DFT results

With HSE06, we obtain for a (10-10) film of Zr3C2N (about 8 Å thick ({211} on the underlying cubic axes)) a computed energy band gap of 0.00 eV.

With PBEsol, we obtain for a (001) slab of Fe6AlSi5 (No. 71) (5.8 Å film) a computed energy band gap of 0.00 eV.

Calculations on cuprous oxide (No. 63) with HSE06 yield a computed energy band gap of 2.00 eV. When Cu2O (phase not stated) is measured, the band gap is 2.17 eV (single crystal, 77 K, optical absorption).

With HSE06, we obtain for a (11-20) slab of Ru7Co (No. 187) (6.7 Å film) a computed energy band gap of 0.00 eV.

With TM, we obtain for the (100) surface of BaAgGaGe2 (I-4m2) (4.6 Å film) a computed energy band gap of 0.00 eV.

Calculations on a (110) slab of Zr2FeIn (No. 123) (4.4 Å film) with PBEsol yield a computed energy band gap of 0.00 eV.

Calculations on a (100) slab of BaPd2GeAs (No. 139) (8.8 Å film) with HSE06 yield a computed energy band gap of 0.00 eV.

Calculations on a (10-10) film of MgIr2Sn2 (about 12 Å thick (on the ordered crystal's own axes), with Pt for the outermost Ir) with HSE06 yield a computed energy band gap of 0.00 eV.

With LDA, we obtain for Na3H2I (No. 71) a computed energy band gap of 3.29 eV.

With HISS, we obtain for HfZrVS6 (P312) (remark: doubtful: the cells may be in different spin or electronic states, so their differences needn't come from the stated change) a computed energy band gap of 0.00 eV.

With HSE06, we obtain for a (010) slab of SrSbS2I (No. 11) (13.1 Å film) a computed energy band gap of 2.58 eV.

With LDA, we obtain for a (010) slab of CsRbO2Cl (No. 8) (4.9 Å film) a computed energy band gap of 0.00 eV.

Calculations on TaPtIn (F-43m) with DD-r2SCANH yield a computed energy band gap of 1.48 eV.

With HISS+SOC, we obtain for an atomically thin sheet of molybdenum ditelluride (No. 187) (1 layer) a computed energy band gap of 1.23 eV. Measurements on MoTe2 (phase not stated) find an optical gap of 1.1 eV (monolayer, approximate optical transition energy).

Calculations on a (100) slab of Pt2Al (No. 62) (10.8 Å film) with r2SCAN yield a computed energy band gap of 0.00 eV.

Calculations on a (010) slab of Li2UTe3 (No. 12) (6.4 Å film) with HSE06 yield a computed energy band gap of 0.56 eV.